DFT results

We ran r2SCAN on Ba₂Zn₃Ga (space group #69) and found that its electrons per atom (filled shells, Ga 4p) is 3.5 and its band centre from the Fermi level (filled shells, Ga 4p) is -1.45 eV.

When Ca₃Ir₂Al₂ (space group #57) is calculated with r2SCAN, the electrons per atom (filled shells, Ir 5d) is 8.5, the band centre from the Fermi level (filled shells, Ir 5d) is -2.27 eV, the electrons per atom (filled shells, Al 3p) is 2.5 and the band centre from the Fermi level (filled shells, Al 3p) is -2.37 eV.

When FeCrO2Br2 (space group Pmm2) is calculated with r²SCAN+U+rVV10, the electrons per atom (filled shells, Fe 3d) is 5.7, the band centre from the valence band top (filled shells, Fe 3d) is -6.56 eV, the electrons per atom (filled shells, Cr 3d) is 4.2, the band centre from the valence band top (filled shells, Cr 3d) is -2.64 eV, the electrons per atom (filled shells, O 2p) is 5.1 and the band centre from the valence band top (filled shells, O 2p) is -4.07 eV.

When Ca₂Pd₃AgAs₄ (space group #115) is calculated with r2SCAN, the electrons per atom (filled shells, Pd 4d) is 9.3, the band centre from the Fermi level (filled shells, Pd 4d) is -3.53 eV, the electrons per atom (filled shells, Ag 4d) is 9.8, the band centre from the Fermi level (filled shells, Ag 4d) is -5.11 eV, the electrons per atom (filled shells, As 4s) is 1.7 and the band centre from the Fermi level (filled shells, As 4s) is -11.25 eV.